First-principles data

HSE06 gives the iron–zinc complex (Fe(Ga)–Zn(Ga)) in GaN (Q = 0, S = 2, ~C1) a total iron spin population of 3.84 electrons, a total gallium spin population of 0.12 electrons, a total nitrogen spin population of 0.05 electrons and a total zinc spin population of -0.01 electrons.
r2SCAN+rVV10 gives the etch step (*N)2SiCl2 + HF(g) → (*N)SiCl2F + *NH (HF breaking the Si-N back bond; once the site has reacted with 1 HCl; the site also has a dative bond to *NH2) on β-Si3N4(0001) with 6.0 Cl and 6.0 NH per nm² (1.50 nm² cell) (remark: this method missed its lab check on barriers; a barrierless path may exist; includes the relief of any strain from the step before; other bonds change too) a reverse barrier of 2.46 eV.
r2SCAN on HSE06 geometries predicts that Os on Ti's site in tetragonal SrTiO3 in I4/mcm (charge -1, spin 1/2, about C4h symmetry, nucleus: Ti with 6 O at 1.85 to 2.02 Å, 3.87 Å from the atom with the most spin, mean of 2 alike) (remark: hardly checked against measurements for such a metal; some of the distortion may be the host's own; in a test radical the isotropic part was over 25% off the all-electron value) has an isotropic hyperfine parameter a for ⁴⁷Ti of 0.12 MHz and a ⁴⁷Ti anisotropic hyperfine coupling b (A∥ = a + 2b) of 0.17 MHz.
r2SCAN predicts that an O atom (bonded to 3 Ga; 3.43 Å from the defect) at interstitial H (charge -1; as a hydroxyl; nearest metals Ga at 2.5 Å, Ga at 2.8 Å, Ga at 2.8 Å, Ga at 2.8 Å and Zn at 3.2 Å) in amorphous Ga-Zn mixed oxide with a molar Ga-to-Zn ratio of 5:1 (remark: not checked against measurements; a learned potential made the glass; metals trap two of the electrons; without the cell's charged background, about 0.2 eV higher per unit of positive charge; with the core hole its sign may differ) has an initial-state O 1s core-level binding energy shift relative to the O average in the defect-free film of -0.14 eV and a ΔEB(O 1s, initial state) with respect to the same site in the defect-free cell of -0.65 eV.
PBEsol on r2SCAN geometries gives the cadmium interstitial in WN in Pm-3m (remark: not checked against measurements; it pushes an atom of W off its site) a dissolution energy of Cd, referenced to bulk Cd of 4.40 eV.
r2SCAN ΔSCF on HSE06 geometries predicts that an N atom (bonded to 1 N at 1.51 Å and 2 Si at 1.80 to 1.90 Å; 3.1 Å from the defect's centre; 2.2 Å into the amorphous Si3N4 from the interface at the N face (000-1) of Al0.25Ga0.75N) at an N dangling bond (backed by two Ga and one Al) (charge +1; 0.6 Å into the Al0.25Ga0.75N from the interface at the N face (000-1) of Al0.25Ga0.75N) in a stack of Si3N4 on the polar faces of Al0.25Ga0.75N (remark: atoms' shifts narrowly missed their lab check; one small model of the interface; the defect has rebonded away from its first site) has a N 1s BE shift vs. the same atom without the defect of 3.14 eV.
DD-PBE0 gives interstitial H in a non-crystalline In-Ga-Zn mixed oxide (In:Ga:Zn = 1:1:4 by moles of metal) (structure 2, 156 atoms per cell, EF = EC, μ = ½E(H2)) (remark: a learned potential made the glass; the activation energy is too high, to judge by measurements) an E_form,min + E_mig (long-range), charge +1 of 0.39 eV.
binary-encounter-Bethe (BEB) theory on Hartree-Fock orbitals with an ωB97M-V threshold gives gaseous AgF2 (name: silver difluoride) (remark: not checked against measurements) a total electron impact ionisation cross-section at 15 eV of 0.107 Å² and a total electron impact ionisation cross-section at 20 eV of 0.901 Å².
r2SCAN gives wurtzite AlN with 8.33% Y on the cation sublattice ((0001)-oriented film at -1% biaxial strain, single Al44Y4N48 special quasirandom structure, lowest unconstrained polarization-switching path found for 48 formula units) (remark: not checked against measurements) a ferroelectric switching barrier of 69.5 meV per formula unit.
rev-vdW-DF2 predicts that the band of the Si-O stretch of OH bonded to Si (mixed with the motion of the slab's own bonds; one mode per cell) at the reacting site before the step O-HfCl3* + MeOH → O-HfCl2(OMe)* + HCl (earlier: HfCl4 binds at O-H and loses Cl as HCl) on low-cristobalite SiO2(101) (single-silanol coverage: 4.9 nm⁻²) (supercell cross-section 1.6 nm²) has a mean length of the bonds involved in the stretch of 1.633 Å.
r2SCAN+rVV10 with PBEsol's Born charges and ε∞ gives a perovskite superlattice with BaTiO3 and BaZrO3 layered parallel to the (001) plane (2 and 2 cation planes in turn, stress-free, space group Pnc2, pseudocubic axes a ≤ b, single domain at 0 K and fixed strain) (remark: this method missed its lab check; the cell is polar, so this may be a frozen ferroelectric's response) a cross-plane relative permittivity εr between applied fields of ±1 MV/cm of 54.7, a field-induced out-of-plane polarization at 1 MV/cm of 4.76 μC/cm2 and a stored energy density ∫E dP from 0 to 1 MV/cm normal to the layers of 2.39 J/cm³.
RPBE gives PtAl2 in Fm-3m (fluorite lattice, [111] tensile loading under constant 4 GPa hydrostatic confinement, all other strains free to relax, stress and strain as increments from the hydrostatic preload) a true stress at 1% elongation of 1.20 GPa, a true stress at 2.5% elongation of 2.80 GPa, a true stress at 5% elongation of 5.52 GPa, a true stress at 7.5% elongation of 7.89 GPa, a true stress at 10% elongation of 9.85 GPa and a true stress at 12.5% elongation of 11.2 GPa.
RPBE//rev-vdW-DF2 predicts that H2 on Ru(0001) precovered with C5HF6O2 (hfac) at 1.9 per nm² (1.59 nm² cell, hfac: hexafluoroacetylacetonate) (remark: the same calculation in rev-vdW-DF2 missed its lab check on clean surfaces) has a ΔE_ads (negative for stable adsorption) of -0.24 eV.
TASK on r2SCAN geometries gives selenium-doped Si3Ge (P-4m2) containing 7.5×10²⁰ cm⁻³ of substitutional Se_Ge (6.25% of that sublattice) (atomically ordered alloy, neutral dopants on a regular lattice, r2SCAN cell of the dopant-free crystal, SOC off) (remark: not checked against measurements; its carriers are neither clearly free nor bound) a ΔEV on doping (host-core aligned) of -0.109 eV, a spectral weight retained by the valence band edge of 97 % and a Se character at the top of the valence band of 2.0 %.
DD-PBE0 on HSE06 geometries predicts that the carbon–magnesium complex (C(O)–Mg(Hf)) in baddeleyite-type HfO2 (charge +1, spin 1/2, on the O site with 3 Hf at a mean 2.08 Å, about C1 symmetry, nucleus: Mg with 6 O at 1.97 to 2.46 Å and 1 C at 2.16 Å, part of the defect, 2.16 Å from the atom with the most spin) (remark: the isotropic part lacks core polarization) has a ²⁵Mg Fermi contact term a_iso of -14.5 MHz and an anisotropic ²⁵Mg hyperfine coupling constant b (A∥ = a + 2b) of -1.86 MHz.
PBEsol predicts that Si self-diffusion along the Σ9 (114)[1-10] symmetric tilt grain boundary in diamond-cubic Si (Q = 0) (remark: not checked against measurements; a filled level lies in the conduction band, so the defect's own charge may not be the cell's) has an Ea along [22-1], with any defect formation energy included of 2.68 eV.